Ca2AlTaO6 (Fm-3m), on the lattice of Sr2AlTaO6 by DFT-LDA => theoretical E_gap 3.46 eV
Sr2CdPAs (P21/m) by HSE06 hybrid DFT (remark: doubtful: a reported test of magnetic order or of stability may not show what is said of it) => theoretical E_gap 1.43 eV